First-principles data

formula & symmetry & functional & remark & net moment [μB/atom] \\
\hline
La2S3 & I-42d & r2SCAN+rVV10 & - & 0.0 \\
Os5As4S6 & P21/c & r²SCAN & - & 0.0 \\
ScMgBi2 & P-3m1 & r2SCAN+rVV10 & - & 0.0 \\
tetragonal FeBi$_2$ & I4/mcm & r²SCAN & - & 0.0 \\
Lu2BiO2 & Amm2 & r2SCAN+rVV10 & - & 0.0 \\
tetragonal SmAgTiO$_4$ & P-42$_1$m & r²SCAN & 4f moments left out & 0.0 \\
tetragonal ordered Ga$_{0.2}$Al$_{0.8}$As & I-4 & r2SCAN+rVV10 & - & 0.0 \\
tetragonal CsRh$_3$O$_6$ & P4$_1$ & r²SCAN & the magnetic order is undecided & 0.1 \\
BaAg2SiSe2S2 & C2 & r²SCAN & - & 0.0 \\
ZnPdO2 & P42/mmc & HSE & - & 0.0 \\
ramsdellite TiO2 & Pnma & revTPSS & - & 0.0 \\
tetragonal LiMnSe$_2$ & I-42d & r²SCAN & - & 1.0 \\
rhombohedral Cd$_4$PtO$_6$ & R-3c & r²SCAN & - & 0.0 \\
monoclinic Ni$_{38}$TeO$_{40}$ & Cm & r2SCAN+U & - & 0.0 \\
rhombohedral PdMo$_{13}$S$_{26}$ & R3 & r2SCAN+rVV10 & - & 0.0 \\
tetragonal KInGe$_4$Se$_6$S$_4$ & I-4 & r2SCAN+rVV10 & - & 0.0 \\
trigonal Ra$_3$(AsO$_4$)$_2$ & P-3m1 & r²SCAN & - & 0.0 \\
LiLa2FeO6 & R-3 & r2SCAN+rVV10 & - & 0.0 \\
tetragonal Ta$_2$ReAu & P4/mmm & r²SCAN & - & 0.0 \\
triclinic Mn$_4$Sb$_2$O$_9$ & P-1 & r2SCAN+U & - & 0.0 \\
high-temperature monoclinic bismuth orthophosphate & - & r2SCAN+D4 & - & 0.0 \\
orthorhombic lead monoselenide & Cmcm & vdW-DF-cx & - & 0.0 \\
orthorhombic magnesium germanium nitride & Pna2$_1$ & HSE & - & 0.0 \\
tetragonal BaPtSb & I4$_1$md & r²SCAN & - & 0.0 \\